Calculated properties

ScLuO2 in R-3m, #166 by r2SCAN, at 300 K with vibrations => phonon-corrected volume V at 300 K from the r2SCAN meta-GGA 16.00 Å³/atom
CrBa3N3 in P63/m, #176 by r2SCAN, at 300 K with vibrations => phonon-corrected volume V at 300 K from the r2SCAN meta-GGA 23.73 Å³/atom
RhHf3O in Cmcm, #63 by r2SCAN, at 300 K with vibrations => phonon-corrected volume V at 300 K from the r2SCAN meta-GGA 16.39 Å³/atom
Sn3Ga2La2 in C2/m, #12 by r2SCAN, at 300 K with vibrations => phonon-corrected volume V at 300 K from the r2SCAN meta-GGA 27.91 Å³/atom
Cr3ScMg2S8 in R-3m, #166 by r2SCAN+rVV10, at 300 K with vibrations => phonon-corrected volume V at 300 K from the r2SCAN meta-GGA 19.50 Å³/atom
CuSrNa in P-3m1, #164 by r2SCAN, at 300 K with vibrations => phonon-corrected volume V at 300 K from the r2SCAN meta-GGA 36.30 Å³/atom
NiSnB2O6 in R-3, #148 by r2SCAN, at 300 K with vibrations => phonon-corrected volume V at 300 K from the r2SCAN meta-GGA 9.54 Å³/atom
Ir3Ge7 in Im-3m, #229 by r2SCAN, at 300 K with vibrations => phonon-corrected volume V at 300 K from the r2SCAN meta-GGA 16.64 Å³/atom